Simulation summary

trigonal ordered CdSe0.8S0.2(10-11) surface [No. 156] / r2SCAN+rVV10 (remark: perhaps lowered by a distortion) / surface energy 0.52 J/m2
orthorhombic Sc2Au(013) surface [No. 62] / r2SCAN / surface energy 1.55 J/m2